First-principles data

Compound	Case	Method	Remark	Result
aqueous-phase deprotonation step [GeF$_{3}$(OH)(H$_{2}$O)$_{2}$] → [GeF$_{3}$(OH)$_{2}$]⁻ + H$_{2}$O + H⁺	-	r2SCAN-D4/SMD//B3LYP-D4 with no outer waters and a literature proton hydration energy	the same calculation in ωB97M-V/SMD missed its lab check; the method's mean absolute error on like measurements is 4.0 log units	pKa (25 °C) -3.3
the aqueous equilibrium [Ge(H2PO4)(OH)3(H2O)] ⇌ [Ge(HPO4)(OH)3]⁻ + H2O + H⁺	ligand, in any protonation state: phosphate	ωB97M-V/SMD//B3LYP-D4 with no outer waters and a literature proton hydration energy	this method missed its lab check; the method's mean absolute error on like measurements is 4.1 log units	pKa (25 °C) -2.2; Δ$_{r}$G⦵(25 °C) -12.6 kJ mol⁻¹
the aqueous equilibrium [Fe(C6H6O7)(H2O)4]⁺ ⇌ [Fe(C6H5O7)(H2O)3] + H2O + H⁺	ligand, in any protonation state: citrate	PBE0-D3(BJ)/SMD//B3LYP-D4 with no outer waters and a literature proton hydration energy	the same calculation in ωB97M-V/SMD missed its lab check; the method's mean absolute error on like measurements is 4.1 log units	pKa (25 °C) -1.6
deprotonation of [Al(C$_{6}$H$_{5}$O$_{2}$)(H$_{2}$O)$_{4}$]²⁺ in water to give [Al(C$_{6}$H$_{4}$O$_{2}$)(H$_{2}$O)$_{4}$]⁺ and H⁺	ligand, in any protonation state: catecholate	r2SCAN-D4/SMD//B3LYP-D4 with 12 explicit outer waters	the same calculation in ωB97M-V/SMD missed its lab check; the method's mean absolute error on like measurements is 2.6 log units	pKa (25 °C) -1.3
the aqueous equilibrium [Zn(SO4)(H2O)5] ⇌ [Zn(SO4)(OH)(H2O)4]⁻ + H⁺	ligand, in any protonation state: sulfate	PBE0-D3(BJ)/SMD//B3LYP-D4 with no outer waters and a literature proton hydration energy	the same calculation in ωB97M-V/SMD missed its lab check; the method's mean absolute error on like measurements is 4.1 log units	pKa (25 °C) 13.0
proton dissociation step [Sn(OH)(H$_{2}$O)$_{5}$]^3+ <=> [Sn(OH)$_{2}$(H$_{2}$O)$_{4}$]^2+ + H^+ in water	-	ωB97M-V/SMD//B3LYP-D4 with no outer waters and a literature proton hydration energy	this method missed its lab check; the method's mean absolute error on like measurements is 4.1 log units	pKa (25 °C) -14.8; Δ$_{r}$G⦵(25 °C) -84.2 kJ mol⁻¹
deprotonation of [AlF(H$_{2}$O)$_{5}$]²⁺ in water to give [AlF(OH)(H$_{2}$O)$_{4}$]⁺ and H⁺	-	ωB97M-V/SMD//B3LYP-D4 with 12 explicit outer waters	this method missed its lab check; the method's mean absolute error on like measurements is 1.6 log units	pKa (25 °C) 5.2; Δ$_{r}$G⦵(25 °C) 29.6 kJ mol⁻¹
deprotonation of [Ru(NH$_{2}$OH)(H$_{2}$O)$_{5}$]²⁺ in water to give [Ru(NH$_{2}$OH)(OH)(H$_{2}$O)$_{4}$]⁺ and H⁺	ligand, in any protonation state: hydroxylamine	r2SCAN-D4/SMD//B3LYP-D4 with no outer waters and a literature proton hydration energy	the same calculation in ωB97M-V/SMD missed its lab check; the method's mean absolute error on like measurements is 4.0 log units	pKa (25 °C) 6.6